Calculated properties

| formula | symmetry | system | theory | remark | activation energy of diffusion at a fixed vacancy concentration [eV] |
|---|---|---|---|---|---|
| Ni2Al3 intermetallic | P-3m1, #164 | vacancy-mediated migration of rhenium, on the Al sublattice, in a pair with one Al vacancy | PBEsol on r²SCAN geometries | the same calculation in r2SCAN missed its lab check | 1.03 |
| zirconium boride ZrB2 | P6/mmm, #191 | vacancy-mediated migration of germanium, on the Zr sublattice, in a pair with one Zr vacancy | RPBE on r²SCAN geometries | the same calculation in r2SCAN missed its lab check; may not be converged with the cell's size | 3.73 |